Computed values

- Ir4Zn3Ge (Im-3m): PBEsol, quasi-harmonic to first order PBEsol coefficient of linear thermal expansion (CLTE) at 300 K, averaged over the three axes 9.9 ppm/°C, PBEsol mean coefficient of linear thermal expansion (CLTE) between 300 and 1000 K 10.3 ppm/°C, mode-averaged Grüneisen parameter at 300 K calculated with the PBEsol functional 2.45, thermal pressure coefficient αK_T at 300 K (PBEsol) 7.18 MPa/K
- tetragonal Tl₅Cs₃ (#123): a learned potential, which relaxed it where DFT didn't relaxed volume (MLIP only) 43.00 Å3/atom, ΔE_f (MLIP-only relaxation) -0.115 eV per atom, energy above hull after MLIP-only relaxation 63 meV/atom